{"compound": "N-decorated O vacancy near the interface of amorphous SiO2 on amorphous InGaZnO4 (interface model 2)", "system": "at a depth of 0.5 Å in amorphous SiO2 from interface 2", "method": "TASK", "remark": "one site in one model; one charge is only metastable; the passivant doesn't stay bonded at the defect; includes a wider rearrangement of the stack; an unsure charge correction; the same calculation in HSE06 missed its lab check", "transition level above valence band of amorphous InGaZnO4 (+5/+4) [eV]": -0.37}
{"compound": "carbon substituting for oxygen together with added hydrogen near the amorphous HfO2/amorphous InGaZnO4 interface", "system": "at a depth of 0.9 Å in amorphous InGaZnO4 from interface 1", "method": "HSE", "remark": "one site in one model; one charge is only metastable; the glass itself may hold the carrier; includes a wider rearrangement of the stack; this method missed its lab check", "transition level above valence band of amorphous InGaZnO4 (+2/+1) [eV]": 2.78, "transition level above valence band of amorphous InGaZnO4 (0/-1) [eV]": 2.69}
{"compound": "tin substituting for gallium together with added hydrogen near the amorphous Al2O3/amorphous InGaZnO4 interface", "system": "at a depth of 2.5 Å in amorphous InGaZnO4 from interface 2", "method": "r²SCAN", "remark": "one site in one model; a metastable level in HSE06; the glass itself may hold the carrier; includes a wider rearrangement of the stack; the same calculation in HSE06 missed its lab check", "transition level above valence band of amorphous InGaZnO4 (+1/0) [eV]": 0.95}